{"compound": "InN (indium nitride)", "space_group": "P63mc, #186", "system": "threading edge dislocation (TED), Burgers vector 1/3⟨11-20⟩, line along [0001], glide plane (1-100), core structure: 4 ring, dipole array with cores 20 Å apart", "method": "LAK on r2SCAN geometries", "remark": "the same calculation in r2SCAN missed its lab check; the cell has little or no gap, so it may not be converged", "relative core energy ΔE_core (vs the r2SCAN ground-state core) [eV/Å]": 0.025}
{"compound": "ZnO (zinc oxide)", "space_group": "P63mc, #186", "system": "90° basal-plane Shockley partial, Burgers vector 1/3⟨1-100⟩, line along ⟨11-20⟩, glide plane (0001), core structure: glide set, unreconstructed, dipole array with cores 15 Å apart", "method": "HSE06 on r2SCAN geometries", "remark": "the same calculation in r2SCAN missed its lab check; the cell has little or no gap, so it may not be converged; an electronic state is unsure", "mean dislocation core energy difference from the lowest r2SCAN structure, averaged over O and Zn cores [eV/Å]": 0.024}
{"compound": "BAs (boron arsenide)", "space_group": "F-43m, #216", "system": "Frank partial bounding an intrinsic stacking fault, Burgers vector 1/3⟨111⟩, line along ⟨110⟩, fault plane (111), core structure: 5/7 ring, with every atom fourfold, dipole array with cores 14 Å apart", "method": "HSE06 on r2SCAN geometries", "remark": "the same calculation in r2SCAN missed its lab check; the cell has little or no gap, so it may not be converged; an electronic state is unsure; the structures' cores lie at unlike spacings", "mean dislocation core energy difference from the lowest r2SCAN structure, averaged over As and B cores [eV/Å]": 0.398}
{"compound": "GaSb (gallium antimonide)", "space_group": "F-43m, #216", "system": "non-dissociated screw dislocation, Burgers vector 1/2⟨110⟩, line along ⟨110⟩, core structure: shuffle set, in the middle of a six-membered ring, dipole array with cores 21 Å apart", "method": "HSE06 on r2SCAN geometries", "remark": "the same calculation in r2SCAN missed its lab check; the lowest core is split in two, so its energy depends on the cell", "relative core energy ΔE_core (vs the r2SCAN ground-state core) [eV/Å]": 0.111}
{"compound": "CdTe (cadmium telluride)", "space_group": "F-43m, #216", "system": "90-degree Shockley partial, Burgers vector 1/6⟨112⟩, line along ⟨110⟩, glide plane (111), core structure: glide set, unreconstructed, dipole array with cores 22 Å apart", "method": "HSE06 on r2SCAN geometries", "remark": "the same calculation in r2SCAN missed its lab check; the cell has little or no gap, so it may not be converged; the structures' cores lie at unlike spacings", "mean dislocation core energy difference from the lowest r2SCAN structure, averaged over Cd and Te cores [eV/Å]": 0.005}
{"compound": "AlN (aluminum nitride)", "space_group": "P63mc, #186", "system": "perfect screw dislocation on the (0001) basal plane, Burgers vector 1/3⟨11-20⟩, line along ⟨11-20⟩, core structure: glide set, reconstructed with a double period, dipole array with cores 15 Å apart", "method": "r²SCAN", "remark": "this method missed its lab check", "relative core energy ΔE_core (vs the r2SCAN ground-state core) [eV/Å]": 0.460}
{"compound": "ZnSe (zinc selenide)", "space_group": "F-43m, #216", "system": "non-dissociated screw dislocation, Burgers vector 1/2⟨110⟩, line along ⟨110⟩, core structure: shuffle set, in the middle of a six-membered ring, dipole array with cores 20 Å apart", "method": "r²SCAN", "remark": "this method missed its lab check", "relative core energy ΔE_core (vs the r2SCAN ground-state core) [eV/Å]": 0.001}
{"compound": "GaN (gallium nitride)", "space_group": "P63mc, #186", "system": "c-type screw dislocation threading along [0001], Burgers vector [0001], line along [0001], core structure: double 6 ring, with bonds between like atoms, dipole array with cores 19 Å apart", "method": "r²SCAN", "remark": "this method missed its lab check", "relative core energy ΔE_core (vs the r2SCAN ground-state core) [eV/Å]": 0.021}